{"compound": "orthorhombic CrBi3O7", "space_group": "#20", "method": "r2SCAN+U", "bulk modulus [GPa]": 137}